Computed values

* MnInSnCl5 in C2/c: r2SCAN+U+rVV10 calculated E<sub>g</sub> 3.18 eV
* FrNdSe<sub>2</sub> in R-3m: r2SCAN+rVV10 V/N 35.0 Å^3/atom